Computed values

## HoRhIn (P-62m)
r²SCAN results
ρλ product along the least favorable axis: 25.1 ×10⁻¹⁶ Ω m²

## Y5Ir2Sb (I4/mcm)
r²SCAN results
ρλ product along the least favorable axis: 26.1 ×10⁻¹⁶ Ω m²

## NbCrGaC (P-3m1)
r²SCAN results
ρλ product along the least favorable axis: 145 ×10⁻¹⁶ Ω m²

## Y2Rh2CuSi3 (Amm2)
r²SCAN results
ρλ product along the least favorable axis: 19.6 ×10⁻¹⁶ Ω m²

## nickel arsenic sulfide (NiAsS) (Pmn21)
r²SCAN results
ρλ product along the least favorable axis: 24.9 ×10⁻¹⁶ Ω m²
current spin polarisation P: 29 %

## Ni4Zn3Ga (Pmma)
r²SCAN results
ρλ product along the least favorable axis: 17.0 ×10⁻¹⁶ Ω m²

## La2RhIn8 (P4/mmm)
r²SCAN results
ρλ product along the least favorable axis: 33.9 ×10⁻¹⁶ Ω m²

## Sc3Pd4Al (I4/mmm)
r²SCAN results
ρλ product along the least favorable axis: 11.6 ×10⁻¹⁶ Ω m²

## Ag7RhF12 (R-3)
r²SCAN results
ρλ product along the least favorable axis: 129 ×10⁻¹⁶ Ω m²
current spin polarisation P: -99 %

## Ag5InGa2 (Immm)
r²SCAN results
ρλ product along the least favorable axis: 12.3 ×10⁻¹⁶ Ω m²

## Zr3NiPtAuZn3 (P-6)
r²SCAN results
ρλ product along the least favorable axis: 33.3 ×10⁻¹⁶ Ω m²

## CaLa2Cu3 (P4/mmm)
r²SCAN results
ρλ product along the least favorable axis: 17.9 ×10⁻¹⁶ Ω m²